First-principles data

Calculations on SnSi2O6 (C2) (-1.5% uniaxial strain along [100], other dimensions held) with MACE-MPA-0 (machine-learned potential) yield a strain energy per atom of 0.622 meV/atom and a uniaxial stress (+ tensile, − compressive) of -0.892 GPa. With SevenNet-0 (machine-learned potential), we obtain for Sr2HfTiO6 (Amm2, No. 38) ((010) biaxial strain, ε = -1.6%) a strain energy per atom of 6.109 meV/atom and a mean in-plane stress (negative in compression) of -4.677 GPa. Calculations on Ca2SiCO6 (R32, No. 155) ((0001) biaxial strain, ε = -1.2%) with SevenNet-l3i5 (machine-learned potential) yield a strain energy per atom of 1.852 meV/atom and a mean in-plane stress (negative in compression) of -1.837 GPa. Calculations on In3GaSe2S2 (P3m1) (+4.5% biaxial strain in the (0001) plane) with PBE+D3(BJ) yield a strain energy per atom of 24.63 meV/atom and a mean in-plane stress (negative in compression) of 3.092 GPa. Calculations on copper cobalt tin selenide (Fmm2, No. 42) (uniaxially strained by +1.5% along [001]) with MACE-MPA-0 (machine-learned potential) yield a strain energy per atom of 0.488 meV/atom and a uniaxial stress (+ tensile, − compressive) of 0.468 GPa. With MACE-MPA-0 (machine-learned potential), we obtain for YSc2InN4 (P2/m, No. 10) (+2.25% biaxial strain parallel to (001), zero out-of-plane strain) a strain energy per atom of 16.74 meV/atom and a mean in-plane stress (negative in compression) of 8.907 GPa. Calculations on KLaSn2O6 (P4/mmm, No. 123) ((110) biaxial strain, ε = +1%) with PBEsol+SOC yield a strain energy per atom of 2.510 meV/atom and a mean in-plane stress (negative in compression) of 2.922 GPa. Calculations on a freestanding sheet of carbon (biaxial strain ε∥ = +1.2%) with GFN1-xTB (tight binding) yield a strain energy per atom of 10.93 meV/atom and a mean in-plane 2D stress (positive = tensile) of 5.423 N/m. Calculations on TaWNi6 (P-6m2, No. 187) ((0001) biaxial strain, ε = -2.4%) with EAM (force field) yield a strain energy per atom of 21.67 meV/atom and a mean in-plane stress (negative in compression) of -13.03 GPa. With DFT-PBEsol, we obtain for diiron trioxide (R-3c, No. 167) (+3% biaxial strain parallel to (0001), zero out-of-plane strain) (remark: doubtful) a strain energy per atom of 26.99 meV/atom. With SevenNet-l3i5 (machine-learned potential), we obtain for In3N2As (Imm2, No. 44) ((001) biaxial strain, ε = -2%) a strain energy per atom of 4.112 meV/atom and a mean in-plane stress (negative in compression) of -1.703 GPa. With DFT-PBEsol, we obtain for ScAlB2N4 (Pm, No. 6) (uniaxially strained by -3% along [001]) a strain energy per atom of 6.965 meV/atom and a uniaxial stress (+ tensile, − compressive) of -8.450 GPa. Calculations on Ca2H2ClBr (P4mm, No. 99) ((001) biaxial strain, ε = -2%) with optB88-vdW yield a strain energy per atom of 2.979 meV/atom and a mean in-plane stress (negative in compression) of -1.332 GPa. With GFN1-xTB (tight binding), we obtain for SiSn (Fmmm) (-3.6% biaxial strain in the (010) plane) (remark: doubtful: it relaxed to a cell whose proportions differ from the given one's by over 8%) a strain energy per atom of 20.96 meV/atom and a mean in-plane stress (negative in compression) of -3.648 GPa. With GFN1-xTB (tight binding), we obtain for wurtzite BeTe (P63mc) (+1.5% biaxial strain in the (0001) plane, other dimensions held) a strain energy per atom of 6.613 meV/atom and a mean in-plane stress (negative in compression) of 3.186 GPa. With DFT (r2SCAN), we obtain for TlScF4 (P4/mmm, No. 123) (uniaxially strained by +3% along [001]) a strain energy per atom of 2.531 meV/atom and a uniaxial stress (+ tensile, − compressive) of 1.862 GPa. Calculations on K2MnS2 (Ibam, No. 72) (uniaxially strained by -1.6% along [100]) with MACE-MPA-0+D3(BJ) (machine-learned potential) yield a strain energy per atom of 0.443 meV/atom and a uniaxial stress (+ tensile, − compressive) of -0.347 GPa. Calculations on ordered Sc0.75Ga0.25N (R-3m, No. 166) ((0001) biaxial strain, ε = -3.6%) with DFT-PBE yield a strain energy per atom of 45.72 meV/atom and a mean in-plane stress (negative in compression) of -19.53 GPa. Calculations on SnGe3Se4 (Pm) (-3% biaxial strain in the (001) plane) with rev-vdW-DF2 yield a strain energy per atom of 13.40 meV/atom and a mean in-plane stress (negative in compression) of -2.826 GPa. Calculations on dilithium oxide (Fm-3m, No. 225) ((111) biaxial strain, ε = +0.8%) with rigid-ion Morse (force field) yield a strain energy per atom of 0.755 meV/atom and a mean in-plane stress (negative in compression) of 1.816 GPa. With DFT-PBE, we obtain for ordered In0.8Ga0.2Sb (Cm, No. 8) ((001) biaxial strain, ε = +1.2%) (remark: doubtful) a strain energy per atom of 1.929 meV/atom. With PET-MAD-S 1.6 (machine-learned potential), we obtain for AlGaPAs (Pmc2_1, No. 26) ([001]–[010] shear strain: +1.2%) a strain energy per atom of 0.291 meV/atom and a shear stress τ of 0.394 GPa. With MACE-MPA-0 (machine-learned potential), we obtain for SnPbGe2 (P-4m2) (-1.5% biaxial strain in the (110) plane) a strain energy per atom of 1.833 meV/atom and a mean in-plane stress (negative in compression) of -0.655 GPa. With DFT-PBE, we obtain for ordered Sc0.5In0.5N (Cm, No. 8) ([001]–[010] shear strain: +3.6%) a strain energy per atom of 2.413 meV/atom and a shear stress τ of 1.413 GPa. Calculations on Mg2SnGeO6 (R3, No. 146) ([1-100]–[0001] shear strain: +2.25%) with DFT (LDA) yield a strain energy per atom of 1.363 meV/atom and a shear stress τ of 1.880 GPa. With DFT-PBE, we obtain for Si2GeSn (Pmm2) (+1% biaxial strain in the (001) plane) a strain energy per atom of 1.779 meV/atom and a mean in-plane stress (negative in compression) of 1.130 GPa. Calculations on ScMg2Se3F (P-6m2, No. 187) ((0001) biaxial strain, ε = +1.5%) with WC yield a strain energy per atom of 4.413 meV/atom and a mean in-plane stress (negative in compression) of 2.483 GPa. Calculations on Ga5AlN6 (P31m, No. 157) ((0001) biaxial strain, ε = +1.5%) with DFT (r2SCAN) yield a strain energy per atom of 6.964 meV/atom and a mean in-plane stress (negative in compression) of 6.476 GPa. With PET-MAD-S 1.6 (machine-learned potential), we obtain for scandium (R-3m, No. 166) ((0001) biaxial strain, ε = +1%) a strain energy per atom of 1.692 meV/atom and a mean in-plane stress (negative in compression) of 1.061 GPa. With PBE+D3(BJ), we obtain for WSTe (R3m, No. 160) ([0001]–[1-100] shear strain: +0.75%) a strain energy per atom of 0.108 meV/atom and a shear stress τ of 0.233 GPa. With PET-OMat-S (machine-learned potential), we obtain for HfCoNiSi2 (I-4m2, No. 119) ((110) biaxial strain, ε = +3.6%) a strain energy per atom of 35.05 meV/atom and a mean in-plane stress (negative in compression) of 11.06 GPa. With DFT (r2SCAN), we obtain for MgCdZn2O4 (P3m1) (+2.25% biaxial strain in the (0001) plane) a strain energy per atom of 6.770 meV/atom and a mean in-plane stress (negative in compression) of 3.665 GPa.